DFT results

The band of the Si-O stretch of OH bonded to Si (mixed with the bend of OH bonded to Si; motion of the slab's own bonds; the higher in wavenumber of 2 such; one mode per cell) at the reacting site before the step O-SiMe3* + ZrCp(NMe2)3 → O-Zr(C5H5)(NMe2)2* + SiMe3(NMe2) (earlier: SiMe3(NMe2) binds at O-H and loses NMe2 as HNMe2) on α-cristobalite SiO₂(101) surface with 4.9 single silanol groups per nm² (in-plane cell area of 1.6 nm²) was studied in rev-vdW-DF2, where its mean length of the stretching bonds equals 1.645 Å.

Within r²SCAN+rVV10, the band of the antisymmetric C-H stretch of CH3 bonded to In (4 modes per cell) at the reacting site after the step InMe3 → InMe2* + Me* on bare Ru(0001) (1.0 nm² cell) (remark: the product may have lower forms) is found to have a mean length of the stretching bonds of 1.092 Å and a Cartesian force constant between the bond's two atoms (along the bond) of 30.8 eV/Å².

The band of the C-H stretch of CH bonded to two C and O (one mode per cell) at the reacting site after the step AlMe2(OiPr) → AlMe(OiPr)* + Me* on bare Mo(110) (1.1 nm² cell) was studied in GGA-PBEsol (remark: the product may have lower forms), where its mean length of the stretching bonds equals 1.131 Å.

The band of the O-Si stretch of SiH bonded to Hf and two O (one mode per cell) at the reacting site after the step O-H* + SiH3(NSi2H6) → O-SiH3* + disilazane on hydroxylated monoclinic HfO₂(1̄11) slab carrying 2.3 bridging and 2.3 terminal OH groups per square nanometer (in-plane cell area of 1.3 nm²) was studied in rev-vdW-DF2 (remark: the product may have lower forms), where its mean length of the stretching bonds equals 1.735 Å.

Within rev-vdW-DF2, the band of the antisymmetric Hf-N stretch of NH2 bonded to Hf (mixed with the rock of NH2 bonded to Hf; the lower in wavenumber of 2 such; one mode per cell) at the reacting site after the step N-H* + N-Hf(NH2)3* → (N)2Hf(NH2)2* + NH3 (earlier: HfCl4 binds at N-H and loses Cl as HCl, then NH3 replaces the grafted group's Cl with NH2, releasing HCl (three times)) on β-Si3N4(0001) with 6.0 NH2 and 6.0 NH per nm² (1.5 nm² cell) (remark: the product may have lower forms) is found to have a mean length of the stretching bonds of 2.108 Å.

The band of the O-H stretch of OH bonded to two Al (3 modes per cell) at the reacting site after the step O-H* + (O)2MoF4* → (O)3MoF3* + HF (earlier: MoF6 binds at O-H and loses F as HF, then the grafted group loses F as HF to another O-H) on hydroxylated alpha-Al₂O₃ (0001) carrying 15.3 × 10¹⁴ bridging OH/cm² (in-plane cell area of 1.4 nm²) was studied in GGA-PBEsol (remark: the product may have lower forms), where its mean length of the stretching bonds equals 0.972 Å.

The band of the antisymmetric Sn-C stretch of CH3 bonded to Sn (2 modes per cell) at the reacting site before the step O-SnMe3* + H2O → O-SnMe2(OH)* + CH4 (earlier: SnMe4 binds at O-H and loses Me as CH4) on amorphous InGaZnO₄ surface carrying 6.9 × 10¹⁴ OH/cm² (in-plane cell area of 1.2 nm²) was studied in GGA-PBEsol (remark: one small patch, and a learned potential made the glass), where its mean length of the stretching bonds equals 2.135 Å.

The band of the Si-H stretch of SiH bonded to three Si (3 modes per cell) at the reacting site before the step Si-H* + CoCp2 → Si-C5H5* + CoH(C5H5) on H-saturated Si(100)-2×1 (two H per dimer, one on each Si) (in-plane cell area of 1.2 nm²) was studied in GGA-PBEsol, where its mean length of the stretching bonds equals 1.506 Å.